First-principles data

Within DFT (PBEsol), the (010) surface of marcasite-type RuSb2 in Pnnm (16.7 Å film) is found to have an electron work function of 4.70 eV. Within DFT (PBEsol), the N_{O} defect (next to 4 Mg and 2 Zn) in ordered Mg0.5Zn0.5O in P4/mmm, #123 (1 in 16) (remark: doubtful: the moment doesn't fit the electron count, so bands are partly filled on this k-mesh) is found to have a net spin magnetic moment per cell of 0.614 μ_B and a maximum atom-resolved spin moment of 0.137 μ_B. The Sn_{B} defect in B2S2Te in I41md, #109 (1 in 12) was studied in MS2, where its net spin magnetic moment per cell equals 1 μ_B and its maximum atom-resolved spin moment equals 0.196 μ_B. La3Y (0001) in P63/mmc, #194 (12.0 Å film) was studied in DFT (PBE), where its mean distance to the closest neighbouring atom equals 3.567 angstrom, its slab thickness between the outermost nuclei equals 8.900 angstrom and its minimum distance between any two atoms equals 3.564 angstrom.